First-principles data

amorphous InGaZnO_x (In/Ga/Zn molar ratio 3/1/1), O atom (bonded to 4 In; 2.66 Å from the defect) at an O vacancy holding one H (charge -1; as H on metal; the missing O was bonded to 3 In; nearest metals In at 1.8 Å, In at 2.0 Å, In at 2.5 Å, Zn at 2.6 Å and In at 3.6 Å) / HSE06 on r²SCAN geometries (remark: such values missed their lab check; a learned potential made the glass; metals trap two of the electrons, and in HSE06 such forms are almost never as stable as charge +1) / NQCC C_Q for ¹⁷O -2.19 MHz
amorphous In-Zn-O with In:Zn = 1:3, O atom (bonded to 2 In and 2 Zn at 1.97 to 2.18 Å) (the higher in coupling of 2 such), undefected host, quenched structure no. 3 / HSE06 on r²SCAN geometries (remark: such values missed their lab check; a learned potential made the glass) / NQCC C_Q for ¹⁷O 3.35 MHz